MgSn2GeO4 [I4mm]
functional: r2SCAN+rVV10
remark: doubtful: the cell and its end members may not have kept one structure
formation energy referenced to the I4mm phases of MgSn₃O₄ and MgGe₃O₄: 8.597 meV per atom